Computed values

Within r²SCAN, ZrFe3Si2 in P6/mmm (NSP calculation) is found to have a heat of formation of -0.26 eV per atom. Zr2Co2Pb in P4/mbm was studied in r²SCAN, where its largest local moment equals 1.49 Bohr magnetons, its saturation magnetization equals 0.00 T, its Fermi-level spin polarization magnitude equals 0.00 % and its energy of the lowest non-ferromagnetic order relative to the ferromagnetic state equals -64 meV per magnetic atom. Dy2MnPtO6 in P21/c was studied in r2SCAN+U (remark: 4f moments left out), where its total magnetic moment per atom equals 0.00 μB per atom. AgTe5 in P-1 was studied in HSE, where its theoretical band gap Eg equals 0.00 eV. Within r2SCAN+U, KVO2(SO4) in P212121 is found to have a bulk modulus B0 of 30 GPa. The (010) face of RbAuS3 in C2/c was studied in r²SCAN, where its surface energy equals 0.10 J/m2. Within r2SCAN, for the best-conducting or the mean polarisation, GaTa4Te4Se4 in F-43m is found to have a ħω_p of the lowest plasmon (most conductive polarisation or polarisation average) of 0.36 eV. Within r²SCAN, Ni7Ge in Fm-3m is found to have a density of 9.28 g/cm^3, an energy above the convex hull of competing phases of 21 meV per atom, a cohesive energy per atom of 4.66 eV per atom and a D(EF) of 0.85 per eV per atom. Within G0W0 from r2SCAN, Tb4O4S3 in Amm2 (start: r²SCAN) (remark: 4f levels left out) is found to have a minimum direct band gap Eg (G0W0 on r2SCAN) of 3.80 eV and a smallest vertical gap minus band gap by single-shot GW on r2SCAN orbitals of 0.00 eV. SrGe2O5 in Pbam was studied in DD-RSH-CAM with spin-orbit coupling, where its theoretical DD-RSH-CAM minimum direct gap minus fundamental gap equals 0.07 eV. Li2V4O11 in C2 was studied in r2SCAN+D4, where its heat of formation equals -2.54 eV per atom. Er5Rh2O12 in C2/m was studied in r²SCAN (remark: 4f moments left out; the magnetic order is undecided), where its largest local moment equals 0.70 Bohr magnetons, its saturation magnetization equals 0.15 T and its energy of the lowest non-ferromagnetic order relative to the ferromagnetic state equals 0.0 meV per magnetic atom. ZnGeAsP in I212121 was studied in G0W0 from r2SCAN (with r2SCAN's spin-orbit coupling added), where its theoretical minimum direct band gap (G0W0+SOC) equals 1.63 eV and its theoretical minimum direct gap minus fundamental gap from G0W0 with spin-orbit coupling equals 0.00 eV. Within Meep, on r2SCAN, RuTaO4 in C2/m (gap: HSE06) is found to have a best focus (BF) difference between two pitches on the photomask of 9.6 nm and a dense-line contrast of the mask of 99.8 %. Within Boltzmann equation in the hybrid HSE06, Y4Ga2O in P21/m (remark: without scattering by electrons; metallic, and in good metals electrons carry most of the heat; the lattice part leaves out scattering by electrons, so may be too high) is found to have a max-to-min anisotropy ratio of the phonon thermal conductivity at 300 K from HSE06 BTE calculations of 1.50, a κL along the lowest-κL direction (HSE06, 300 K) of 2.26 W/m·K and a mean phonon thermal conductivity at 300 K from Boltzmann transport with the HSE06 hybrid functional of 2.74 W/m·K. Within r²SCAN, YSc(BO3)2 in R-3 is found to have a heat of formation of -3.31 eV per atom.